Formula & Space group & System & Functional & E_surf [J/m^2] \\
\hline
LiO2Sb & P21/c & (010) surface & r2SCAN+rVV10 & 0.14 \\